First-principles data

| formula | case | functional | remark | highest recoil energy among the slab's fluorine atoms [eV] | highest recoil energy among the slab's hydrogen atoms [eV] |
|---|---|---|---|---|---|
| rearranged amorphous Si3N4 with F and NH | one impact of a neutral 25 eV Ar atom, incident along the normal, aimed at a point 0.1 Å from the highest Si atom, on a line that passes 0.69 Å from F 0.6 Å above the top and 0.10 Å from Si 0.8 Å below the top, slab at 0 K | r²SCAN molecular dynamics | one trajectory, not a mean; a learned potential made the glass | 12.33 | 0.36 |